First-principles data

| Formula | Space group | Theory | Remark | Electron band mass [mₑ] |
|---|---|---|---|---|
| K₂InBiI₄Br₂ | P1 | r²SCAN | - | 0.31 |
| MgHg₂Cl₆ | C2/m | PBEsol+D3(BJ) | - | 1.04 |
| SrH₂CaO₂BrCl | Cm | PBEsol | - | 0.38 |
| ScSbS₂F₂ | Pmn2₁ | optB88-vdW | - | 1.26 |
| ZnHfN₂ | I4̄2d | PBEsol | - | 0.60 |
| Cs₂ZnCl₄ | I4/mmm | HSE06 | - | 0.51 |
| SrBiBS4 | C2/m | rev-vdW-DF2 | doubtful | 0.45 |
| Ga2Ge2O7 | C2/m | r2SCAN+D3(BJ) | - | 0.28 |